Calculated properties

compound, symmetry, case, method, remark, result
cuprite copper(I) oxide, -, magnesium substituting for copper adjacent to chlorine substituting for oxygen, HSE06 hybrid DFT, Cl_O–Mg_Cu can rearrange into a lower defect; shallow levels aren't counted, highest stable charge 2 e; lowest stable charge -1 e
FeSc2S4, "Fd-3m, cubic", "(100) slab, outermost layer half a layer of Fe, subsurface Sc2S4, from the bulk band edges", r2SCAN meta-GGA, -, ionization energy 4.81 eV
barium tellurite, "P2_1/m, monoclinic", "(001) slab, outermost layer O, subsurface Te, from the bulk band edges", HSE06 hybrid DFT, -, ionization energy 5.79 eV
ordered CdSe0.2S0.8, "R3m, rhombohedral", "fluorine substituting for selenium, under the most favorable growth conditions for the defect", r2SCAN+rVV10 with HSE06 band edges, -, formation energy with Fermi level in mid gap 0.46 eV
Mg2HgSe3, "Cc, monoclinic", mercury vacancy, r2SCAN+rVV10 with HSE06 band edges, -, zero phonon line (electron capture at charge -1) 0.84 eV; relaxation energy (electron capture at charge -1) 0.54 eV; mean phonon energy (electron capture at charge -1) 27 meV; lower bound on the Huang Rhys factor (electron capture at charge -1) 19.9; classical barrier to nonradiative capture (electron capture at charge -1) 0.04 eV
triclinic magnesium pyroborate, -, "oxygen vacancy, 2i site at (0.06, 0.86, 0.3), under the growth conditions most favorable for the defect", r2SCAN with HSE06 band edges, -, formation energy with Fermi level at valence band top (charge +2) -4.27 eV; formation energy with Fermi level at valence band top (charge +1) -0.75 eV; formation energy with Fermi level at valence band top (charge 0) 1.77 eV; formation energy with Fermi level at valence band top (charge -1) 7.58 eV; formation energy with Fermi level at valence band top (charge -2) 13.80 eV
Pr2USe5, "Pnma, orthorhombic", "(100) slab, outermost layer half a layer of Se, subsurface U", r2SCAN+rVV10, 4f moments left out, moment within spheres of topmost atoms (U) 2.00 μB
CaYPd4In2, "P-6m2, hexagonal", "(0001) slab, outermost layer half a layer of Ca, subsurface Pd", r2SCAN meta-GGA, -, tensile surface stress averaged over directions 0.4 N/m
BiSnBS4, "P2_1, monoclinic", antimony substituting for tin, r2SCAN+rVV10 with HSE06 band edges, -, transition level above valence band (+1/-1) 1.49 eV; transition level below conduction band (+1/-1) 0.56 eV
BeCN2, "I-4m2, tetragonal", hole self-trapping, r2SCAN meta-GGA, no self-trapped carrier was found, trapping energy 0.00 eV
chalcopyrite CdSiSb2, -, indium substituting for cadmium, r2SCAN+rVV10 with HSE06 band edges, -, transition level above valence band (+1/0) 0.93 eV; transition level below conduction band (+1/0) 0.00 eV
Zr5Ir3, "P6_3/mcm, hexagonal", "neutral zirconium vacancy, Wyckoff position 4d (1/3, 2/3, 0), Zr-rich conditions", r2SCAN meta-GGA, -, formation energy 1.40 eV